DFT results

Formula  Theory  Remark  Result
the gas-phase oxidative addition IrCp + NH3 → IrH(NH2)Cp  transition-state theory with Eckart tunneling on r²SCAN-D4//ωB97X-D3(BJ)  the same calculation in ωB97M-V missed its lab check on rates; in ωB97M-V at 300 °C it's limited by collisions, so only an upper bound; needs a change of spin, so may be far slower; overstated, as the saddle lies below the reactants; may be far slower at low pressure; strong spin-orbit coupling is left out  log10 of the rate constant in cm³ molecule⁻¹ s⁻¹ (100 °C, triplet path, high-pressure limit) -9.3; log10 of the rate constant in cm³ molecule⁻¹ s⁻¹ (200 °C, triplet path, high-pressure limit) -9.2; log10 of the rate constant in cm³ molecule⁻¹ s⁻¹ (300 °C, triplet path, high-pressure limit) -9.2; log10 of the rate constant in cm³ molecule⁻¹ s⁻¹ (400 °C, triplet path, high-pressure limit) -9.1
the gas-phase protolysis W(OH)3Br2 + H2O → W(OH)4Br + HBr  transition-state theory with Eckart tunneling on PW6B95-D3(BJ)//ωB97X-D3(BJ)  the same calculation in ωB97M-V missed its lab check on rates; strong spin-orbit coupling is left out  log10 of the rate constant in cm³ molecule⁻¹ s⁻¹ (100 °C, high-pressure limit) -14.5; log10 of the rate constant in cm³ molecule⁻¹ s⁻¹ (200 °C, high-pressure limit) -14.5; log10 of the rate constant in cm³ molecule⁻¹ s⁻¹ (300 °C, high-pressure limit) -14.4; log10 of the rate constant in cm³ molecule⁻¹ s⁻¹ (400 °C, high-pressure limit) -14.4